rev-vdW-DF2 run on H transfer from adsorbed CH₂CH to the Mo/Si-terminated tetragonal MoSi₂(110) surface to give CH₂C* and H* finished: transition-state C–H bond length for the bond being broken = 1.48 Å, magnitude of the TS imaginary frequency with the slab atoms held fixed = 876 cm-1, net Bader charge of the adsorbate at the transition state = -1.72 e, change in forward activation energy on including zero-point energy = -0.16 eV
rev-vdW-DF2 run on the reaction cyclo[CCH2CHCHCHCH2CH2CH]* → cyclo[CCHCH2CH2CHCHCHCH]* + H* on Si-terminated IrSi(011) (axes b < a < c) finished: transition-state C–H bond length for the bond being broken = 1.64 Å, magnitude of the TS imaginary frequency with the slab atoms held fixed = 337 cm-1, net Bader charge of the adsorbate at the transition state = -1.04 e, change in forward activation energy on including zero-point energy = -0.18 eV
rev-vdW-DF2 run on reaction cyclo[CH₂CH₂CH₂CH₂CH₂]* → cyclo[CH₂CH₂CH₂CH₂CH]* + H* on Si-terminated TaSi₂(101̄2) (remark: the barrier may be too low, as DFT didn't follow the whole path) finished: transition-state C–H bond length for the bond being broken = 1.79 Å, magnitude of the TS imaginary frequency with the slab atoms held fixed = 398 cm-1, net Bader charge of the adsorbate at the transition state = -0.60 e, change in forward activation energy on including zero-point energy = -0.16 eV
rev-vdW-DF2 run on reaction Ir(chd)* + O* → Ir(cyclo[CH2CHCHCHCHCH])* + OH* on Ir(211), chd: 1,3-cyclohexadiene finished: transition-state C–H bond length for the bond being broken = 1.36 Å, transition-state H–O distance for the bond being formed = 1.25 Å, magnitude of the TS imaginary frequency with the slab atoms held fixed = 1417 cm-1, net Bader charge of the adsorbate at the transition state = -0.35 e, change in forward activation energy on including zero-point energy = -0.10 eV
rev-vdW-DF2 run on HCN* → CN* + H* on the Si-terminated C54-TiSi₂(111) surface finished: transition-state C–H bond length for the bond being broken = 1.73 Å, magnitude of the TS imaginary frequency with the slab atoms held fixed = 909 cm-1, net Bader charge of the adsorbate at the transition state = -2.50 e, change in forward activation energy on including zero-point energy = -0.18 eV
rev-vdW-DF2 run on reaction MoO2(acac)2* → MoO2(CH3C(O)CC(CH3)O)(acac)* + H* on Mo(110) precovered with 11.4 Si per nm², 1.75 nm² cell, acac: acetylacetonate (remark: the barrier may be too high, as the path starts above the reactants' lowest state) finished: transition-state C–H bond length for the bond being broken = 1.59 Å, magnitude of the TS imaginary frequency with the slab atoms held fixed = 1020 cm-1, net Bader charge of the adsorbate at the transition state = -4.35 e, change in forward activation energy on including zero-point energy = -0.16 eV
rev-vdW-DF2 run on the reaction CH2C* → CHC* + H* on Si-terminated TiSi(210) (axes b < c < a) finished: transition-state C–H bond length for the bond being broken = 1.56 Å, magnitude of the TS imaginary frequency with the slab atoms held fixed = 917 cm-1, net Bader charge of the adsorbate at the transition state = -1.70 e, change in forward activation energy on including zero-point energy = -0.15 eV
rev-vdW-DF2 run on reaction MeCpH* → (MeCp)* + H* on Rh(211), MeCpH: 1-methylcyclopentadiene finished: transition-state C–H bond length for the bond being broken = 1.55 Å, magnitude of the TS imaginary frequency with the slab atoms held fixed = 815 cm-1, net Bader charge of the adsorbate at the transition state = -0.09 e, change in forward activation energy on including zero-point energy = -0.14 eV
rev-vdW-DF2 run on CH₃NH(a) → CH₂NH(a) + H(a) on the Si-terminated (110) face of Mo₃Si finished: transition-state C–H bond length for the bond being broken = 1.63 Å, magnitude of the TS imaginary frequency with the slab atoms held fixed = 874 cm-1, net Bader charge of the adsorbate at the transition state = -0.85 e, change in forward activation energy on including zero-point energy = -0.16 eV
rev-vdW-DF2 run on formation of CH₃N(CH₂)NH₂* and H* from (CH₃)₂NNH₂* on the Ru(0001) slab with EtCp preadsorbed at a surface density of 1.9 nm⁻², lateral cell area: 1.59 nm² finished: transition-state C–H bond length for the bond being broken = 1.44 Å, magnitude of the TS imaginary frequency with the slab atoms held fixed = 960 cm-1, net Bader charge of the adsorbate at the transition state = -0.02 e, change in forward activation energy on including zero-point energy = -0.14 eV
rev-vdW-DF2 run on the reaction Ti(CH3CH(CH2)CH3)CpCl2* → Ti(CH3C(CH2)CH3)CpCl2* + H* on Al-terminated γ-TiAl(110) (remark: the barrier may be too low, as DFT didn't follow the whole path; the barrier may be far too high, as the path may not begin at the reactant's lowest pose) finished: transition-state C–H bond length for the bond being broken = 1.74 Å, magnitude of the TS imaginary frequency with the slab atoms held fixed = 541 cm-1, net Bader charge of the adsorbate at the transition state = -1.07 e, change in forward activation energy on including zero-point energy = -0.09 eV
rev-vdW-DF2 run on bond-breaking step that turns adsorbed N(CH₃)₂ into adsorbed CH₃NCH₂ plus hydrogen adatom on Al/Rh-terminated RhAl(110) finished: transition-state C–H bond length for the bond being broken = 1.56 Å, magnitude of the TS imaginary frequency with the slab atoms held fixed = 807 cm-1, net Bader charge of the adsorbate at the transition state = -0.70 e, change in forward activation energy on including zero-point energy = -0.13 eV
rev-vdW-DF2 run on CH₃N_ad → CH₂N_ad + H_ad on RhSi(011) (MnP-type, Si-terminated, axes b < a < c) finished: transition-state C–H bond length for the bond being broken = 1.54 Å, magnitude of the TS imaginary frequency with the slab atoms held fixed = 852 cm-1, net Bader charge of the adsorbate at the transition state = -1.18 e, change in forward activation energy on including zero-point energy = -0.13 eV
rev-vdW-DF2 run on CH₃NC(CH₃)NCH₂* → CH₃NC(CH₃)NCH* + H* on Co(0001) finished: transition-state C–H bond length for the bond being broken = 1.58 Å, magnitude of the TS imaginary frequency with the slab atoms held fixed = 835 cm-1, net Bader charge of the adsorbate at the transition state = -0.68 e, change in forward activation energy on including zero-point energy = -0.14 eV
rev-vdW-DF2 run on reaction Sc(CH3CH(CH2)CH3)Cl2* → Sc(CH3C(CH2)CH3)Cl2* + H* on Al/Sc-terminated Al3Sc(111) (remark: the barrier may be too low, as DFT didn't follow the whole path) finished: transition-state C–H bond length for the bond being broken = 1.68 Å, magnitude of the TS imaginary frequency with the slab atoms held fixed = 625 cm-1, net Bader charge of the adsorbate at the transition state = -0.64 e, change in forward activation energy on including zero-point energy = -0.15 eV
rev-vdW-DF2 run on H atom transfer from adsorbed CH₃CH(CH₂)CH₃ to the Al-terminated θ-CuAl₂(001) surface, leaving CH₃C(CH₂)CH₃* finished: transition-state C–H bond length for the bond being broken = 1.97 Å, magnitude of the TS imaginary frequency with the slab atoms held fixed = 201 cm-1, net Bader charge of the adsorbate at the transition state = -0.87 e, change in forward activation energy on including zero-point energy = -0.16 eV
rev-vdW-DF2 run on CH₃N(CH)CH₃* → CH₃N(C)CH₃* + H* on Cu(111) finished: transition-state C–H bond length for the bond being broken = 1.54 Å, magnitude of the TS imaginary frequency with the slab atoms held fixed = 814 cm-1, net Bader charge of the adsorbate at the transition state = -0.31 e, change in forward activation energy on including zero-point energy = -0.17 eV
rev-vdW-DF2 run on CH* → C* + H* on Co/Si-terminated CoSi₂(110) finished: transition-state C–H bond length for the bond being broken = 1.75 Å, magnitude of the TS imaginary frequency with the slab atoms held fixed = 878 cm-1, net Bader charge of the adsorbate at the transition state = -1.86 e, change in forward activation energy on including zero-point energy = -0.15 eV
rev-vdW-DF2 run on HCOO* → CO₂* + H* on W(110) finished: transition-state C–H bond length for the bond being broken = 1.67 Å, magnitude of the TS imaginary frequency with the slab atoms held fixed = 782 cm-1, net Bader charge of the adsorbate at the transition state = -1.40 e, change in forward activation energy on including zero-point energy = -0.16 eV
rev-vdW-DF2 run on bond-breaking step that turns adsorbed CH₃CH(CH₃)NCHCHNC(CH₃)CH₃ into adsorbed CH₃CH(CH₃)NCHCHNC(CH₂)CH₃ plus hydrogen adatom on Al/Ni-terminated NiAl(110) finished: transition-state C–H bond length for the bond being broken = 1.72 Å, magnitude of the TS imaginary frequency with the slab atoms held fixed = 684 cm-1, net Bader charge of the adsorbate at the transition state = -1.47 e, change in forward activation energy on including zero-point energy = -0.18 eV
rev-vdW-DF2 run on elementary step CH₃CCH* → CH₂CCH* + H* on the N-terminated (101̄1) surface of ε-phase TaN finished: transition-state C–H bond length for the bond being broken = 1.61 Å, magnitude of the TS imaginary frequency with the slab atoms held fixed = 956 cm-1, net Bader charge of the adsorbate at the transition state = -1.60 e, change in forward activation energy on including zero-point energy = -0.14 eV
rev-vdW-DF2 run on the reaction cyclo[C(CH2CH3)CH2CH2CHCH]* → EtCpH* + H* on Ni/Si-terminated NiSi(111), EtCpH: 1-ethylcyclopentadiene finished: transition-state C–H bond length for the bond being broken = 1.79 Å, magnitude of the TS imaginary frequency with the slab atoms held fixed = 824 cm-1, net Bader charge of the adsorbate at the transition state = -1.88 e, change in forward activation energy on including zero-point energy = -0.17 eV
rev-vdW-DF2 run on CH₃CH₂CHC(a) → CH₃CHCHC(a) + H(a) on the Al-terminated (110) face of Al₃Ti finished: transition-state C–H bond length for the bond being broken = 1.73 Å, magnitude of the TS imaginary frequency with the slab atoms held fixed = 745 cm-1, net Bader charge of the adsorbate at the transition state = -2.04 e, change in forward activation energy on including zero-point energy = -0.21 eV
rev-vdW-DF2 run on bond-breaking step that turns adsorbed N(CH₃)₂ into adsorbed CH₃NCH₂ plus hydrogen adatom on Al/Ir-terminated IrAl(110) finished: transition-state C–H bond length for the bond being broken = 1.42 Å, magnitude of the TS imaginary frequency with the slab atoms held fixed = 686 cm-1, net Bader charge of the adsorbate at the transition state = -0.61 e, change in forward activation energy on including zero-point energy = -0.12 eV
rev-vdW-DF2 run on ScSi(010) surface reaction cyclo[CCCHCHCH](ad) → cyclo[CCCCHCH](ad) + H(ad) (Sc/Si-terminated, axis convention c < a < b) (remark: the barrier may be too low, as DFT didn't follow the whole path) finished: transition-state C–H bond length for the bond being broken = 1.66 Å, magnitude of the TS imaginary frequency with the slab atoms held fixed = 209 cm-1, net Bader charge of the adsorbate at the transition state = -2.80 e, change in forward activation energy on including zero-point energy = -0.13 eV
rev-vdW-DF2 run on conversion of adsorbed CH₃N(C)CH₂CNCH and adsorbed oxygen into adsorbed CH₃N(C)CH₂CNC and adsorbed OH on Ni(111) finished: transition-state C–H bond length for the bond being broken = 1.36 Å, transition-state H–O distance for the bond being formed = 1.27 Å, magnitude of the TS imaginary frequency with the slab atoms held fixed = 1541 cm-1, net Bader charge of the adsorbate at the transition state = -1.53 e, change in forward activation energy on including zero-point energy = -0.15 eV
rev-vdW-DF2 run on CH₃NH₂* → CH₂NH₂* + H* on the Mo/N-terminated β-Mo₂N(001) surface finished: transition-state C–H bond length for the bond being broken = 1.49 Å, magnitude of the TS imaginary frequency with the slab atoms held fixed = 1017 cm-1, net Bader charge of the adsorbate at the transition state = -0.29 e, change in forward activation energy on including zero-point energy = -0.17 eV
rev-vdW-DF2 run on bond-breaking step that turns adsorbed CH₂NC into adsorbed CHNC plus hydrogen adatom on Co/Si-terminated CoSi(100) finished: transition-state C–H bond length for the bond being broken = 1.71 Å, magnitude of the TS imaginary frequency with the slab atoms held fixed = 654 cm-1, net Bader charge of the adsorbate at the transition state = -1.05 e, change in forward activation energy on including zero-point energy = -0.14 eV
rev-vdW-DF2 run on bond-breaking step that turns adsorbed CHC into adsorbed C2 plus hydrogen adatom on Hf/N-terminated HfN(100) (remark: the program warned about an electronic state) finished: transition-state C–H bond length for the bond being broken = 1.52 Å, magnitude of the TS imaginary frequency with the slab atoms held fixed = 1030 cm-1, net Bader charge of the adsorbate at the transition state = -1.38 e, change in forward activation energy on including zero-point energy = -0.15 eV